Calculated properties

Within mBEEF, a Mo-on-Lu substitution (MoLu) in M'-lutetium orthotantalate (#13) (1 of 4 replaced) (remark: doubtful: it includes the strain energy of another functional's geometry) is found to have a substitution energy E_sub of 6.0 eV.

Within GAM, Zn substituting for Mn in L12 MnNi3 (Pm-3m) (1 in 8) (remark: doubtful: it includes the strain energy of another functional's geometry) is found to have a substitution energy E_sub of 0.3 eV.

A Ru-on-Ti substitution (RuTi) in TiPdGe (#157) (1 of 9 replaced) was studied in r2SCAN, where its substitution energy E_sub equals 1.9 eV.

A Bi-on-Ag substitution (BiAg) in Co2AgS4 (#141) (1 of 4 replaced) was studied in r2SCAN, where its substitution energy E_sub equals 0.5 eV.

Within PBEsol, P substituting for O (site 4 of 4) in Sn3GeO8 (Pmmm) (1 in 16) is found to have a substitution energy E_sub of 5.7 eV.

Within r²SCAN+SOC, a Ta-on-Hf substitution (TaHf) in Sc5HfCu4 (#123) (1 of 4 replaced) (remark: doubtful: it includes the strain energy of another functional's geometry) is found to have a substitution energy E_sub of 0.4 eV.

A Co-on-Ni substitution (CoNi) in TiNiSb (#216) (1 of 8 replaced) was studied in PET-OMat-S (machine-learned potential), where its substitution energy E_sub equals -0.5 eV.

Within r2SCAN, C substituting for B in Sc2Ni6B (Fm-3m) (1 in 4) is found to have a substitution energy E_sub of 1.0 eV.

Within r²SCAN+D3(BJ), I substituting for Br (site 1 of 3) in C6NH6Br3 (P21/m) (1 in 6) is found to have a substitution energy E_sub of 0.3 eV.

An Ir-on-In substitution (IrIn) in TiAl3-type Pd3In (1 of 8 replaced) was studied in MACE-MPA-0 (machine-learned potential), where its substitution energy E_sub equals 2.4 eV.

Al substituting for Si in Zn2GeSiAs4 (I-42m) (1 in 4) was studied in PET-OMAD-S (machine-learned potential), where its substitution energy E_sub equals -0.4 eV.

A Cd-on-vanadium substitution (Cd_{V}) in C15 TaV2 (1 of 16 replaced) was studied in MACE-MPA-0 (machine-learned potential), where its substitution energy E_sub equals 1.9 eV.

A Sn-on-In substitution (SnIn) in In2Al3Sb5 (#8) (1 of 6 replaced) was studied in r2SCAN, where its substitution energy E_sub equals 1.2 eV.

An Au-on-Ag substitution (AuAg) in Zr2Ag (#139) (1 of 9 replaced) was studied in optB88-vdW (remark: doubtful: it includes the strain energy of another functional's geometry), where its substitution energy E_sub equals -1.0 eV.

Hg substituting for Zn in Mg2ZnO3 (P42/mmc) (1 in 8) was studied in LDA (remark: doubtful: it includes the strain energy of another functional's geometry), where its substitution energy E_sub equals 2.7 eV.

Bi substituting for Pb (site 3 of 4) in Pb4SnSe2Te3 (Fmm2) (1 in 12) was studied in LDA (remark: doubtful), where its substitution energy E_sub equals 1.0 eV.

Within LDA, Hg substituting for Al (next to 2 P and 2 Sb) in Al3P2Sb (I-4m2) (1 in 15) (remark: doubtful: it includes the strain energy of another functional's geometry) is found to have a substitution energy E_sub of 1.2 eV.

Within AM05, a Tl-on-Ga substitution (TlGa) in MgGa2SnAs4 (#121) (1 of 8 replaced) (remark: doubtful: it includes the strain energy of another functional's geometry) is found to have a substitution energy E_sub of 1.0 eV.

A W-on-Bi substitution (WBi) in PtBiSe (#198) (1 of 8 replaced) was studied in PBEsol, where its substitution energy E_sub equals 2.8 eV.

Within HSE06, a Pd-on-Al substitution (PdAl) in WAlO4 (#12) (1 of 8 replaced) (remark: doubtful: it includes the strain energy of another functional's geometry) is found to have a substitution energy E_sub of 8.1 eV.

Within r2SCAN, an In-on-Al substitution (InAl) in AlBP2 (#31) (1 of 8 replaced) is found to have a substitution energy E_sub of 1.3 eV.

Within OFR2, a Ga-on-Al substitution (GaAl) in trititanium aluminide (Ti3Al) (#223) (1 of 8 replaced) (remark: doubtful: it includes the strain energy of another functional's geometry) is found to have a substitution energy E_sub of -0.4 eV.

An Au-on-Ni substitution (AuNi) (14-fold site) in dinickel germanide (Ni2Ge) (#194) (1 of 24 replaced) was studied in r2SCAN, where its substitution energy E_sub equals 1.2 eV.

Within r2SCAN, a Co-on-Fe substitution (Co_{Fe}) in VFeIrPt (#47) (1 of 8 replaced) (remark: doubtful) is found to have a substitution energy E_sub of 0.4 eV.

A Ga-on-Pt substitution (GaPt) (next to 3 Pt and 3 Te) in Pt2Te3 (#12) (1 of 12 replaced) was studied in r2SCAN, where its substitution energy E_sub equals 0.9 eV.

A Nb-on-Mo substitution (NbMo) in La2MoO6 (#14) (1 of 4 replaced) was studied in HSE06, where its substitution energy E_sub equals -0.3 eV.

A Mo-on-Ti substitution (MoTi) (site 2 of 3) in Ti3WAl2C2 (#156) (1 of 12 replaced) was studied in MACE-MPA-0 (machine-learned potential), where its substitution energy E_sub equals 0.9 eV.

Within r2SCAN, a W-on-Cu substitution (WCu) in MgCu2SiS4 (#31) (1 of 8 replaced) is found to have a substitution energy E_sub of 4.9 eV.

Within AM05, a Cd-on-Al substitution (CdAl) (6-fold site) in Ba3Mg2Al7 (#166) (1 of 28 replaced) (remark: doubtful: it includes the strain energy of another functional's geometry) is found to have a substitution energy E_sub of 0.0 eV.

Within r2SCAN, a Si-on-Ga substitution (SiGa) in BaMgGa (#129) (1 of 8 replaced) is found to have a substitution energy E_sub of -0.2 eV.

Pb substituting for Sn (site 3 of 4) in MgLa2Sn9 (P4/mmm) (1 in 18) was studied in OFR2 (remark: doubtful: it includes the strain energy of another functional's geometry), where its substitution energy E_sub equals 0.1 eV.

A Cl-on-Se substitution (ClSe) in Cd2HgS2Se (#44) (1 of 5 replaced) was studied in r²SCAN+D3(BJ) (remark: doubtful: it includes the strain energy of another functional's geometry), where its substitution energy E_sub equals 0.0 eV.